RbHf4B2BiSe2 [P6_3/mmc, No. 194] by r2SCAN+rVV10 => rigidity modulus 63 GPa, Young's modulus 155 GPa